Calculated properties

Ta4N5 (space group I4/m, tetragonal), bound F–vacancy pair, with the vacancy on the Ta site,
functional: RPBE on rescaled r2SCAN geometries
remark: not checked against measurements
log₁₀ c_v for 50% F trapping at 100 °C (c_v in vacancies per host atom): -15.1
log₁₀ c_v for 50% F trapping at 400 °C (c_v in vacancies per host atom): -8.5
log₁₀ c_v for 50% F trapping at 800 °C (c_v in vacancies per host atom): -5.4